First-principles data

silicon, Au_Si–Se_Si pair, charge +1, spin 1, about C3v symmetry, nucleus: Au with 3 Si at 2.40 Å and 1 Se at 2.74 Å, part of the defect and with the most spin; PBEsol on HSE06 geometries (remark: the ground state is unsure); atomic spin population (Voronoi partitioning): 0.314 electrons
o-hafnia (space group Pca21), C_O–N_O pair, charge 0, spin 1/2, on the O site with 4 Hf at a mean 2.18 Å and the O site with 4 Hf at a mean 2.18 Å, about C1 symmetry, nucleus: Hf with 6 O at 2.02 to 2.22 Å and 1 N at 2.41 Å, 3.62 Å from the atom with the most spin; r2SCAN on HSE06 geometries (remark: the electron may be partly the host's own); atomic spin population (Voronoi partitioning): 0.025 electrons